DFT results

hydrogenated amorphous silicon carbonitride (SiCN:H) with 21% H (modelled as Si46N32C26H28), reaction Si-H + H2 → Si-H + H2 of one molecule with one Si-H bond, at one 1.49 Å bond picked for a low transition state, with the attacked Si bonded to 1 H, 1 N and 2 C, and the leaving H to 1 Si / r2SCAN+rVV10 (remark: this method missed its lab check on reaction energies; the glass is a bond-switching model; this glass's gap and easiest reactions may be those of defects; an exchange, so it measures only a rearrangement of the glass) / reaction energy ΔE (from the isolated molecule and bare glass, byproduct released as gas, negative if favorable) 0.00 eV
NbB2 in No. 191, Sc diffusion by exchange with a vacancy, Nb-site substitutional–vacancy pair, vacancy also on the Nb site / DFT-r2SCAN / Bader charge of Sc in the lowest-energy configuration 1.53 e / magnetic moment of the scandium atom in the minimum-energy configuration 0 μ_B / defect-induced volume change upon relaxation, lowest-energy state -3.6 Å³ / nearest scandium-boron separation in the lowest-energy state 2.44 angstrom / nearest scandium-niobium separation in the lowest-energy state 3.11 angstrom